Computed values

Na2AuCuSe2 (space group C2/m, #12) / LDA (remark: doubtful: the gap is so narrow that the bands may be inverted) / conduction-band effective mass: 0.23 mₑ
TlC4O2F2 (space group P-1, #2), -0.75% uniaxial strain parallel to [010] / PBEsol / conduction-band effective mass: 1.38 mₑ
ZnZrN2 (space group I4_1/amd, #141) / PBEsol / conduction-band effective mass: 0.39 mₑ
yttrium oxyorthogermanate (space group C2/c, #15) / r²SCAN / conduction-band effective mass: 0.47 mₑ
CdPb3Se4 (space group I-42m, #121) / MS-PBEl (remark: doubtful) / conduction-band effective mass: 0.57 mₑ
cuprite dicopper oxide, under +4.5% shear between [110] and [001] / PBEsol+D3 / conduction-band effective mass: 0.93 mₑ [measured: unstrained Cu2O (cuprite, Pn-3m): electron mass 0.99 m_e (polaron mass, before polaron correction)]
LiSiNO (space group Pmmn, #59) / r²SCAN / conduction-band effective mass: 0.54 mₑ
PbZn5Se2Te4 (space group P3m1, #156) / r²SCAN / conduction-band effective mass: 0.73 mₑ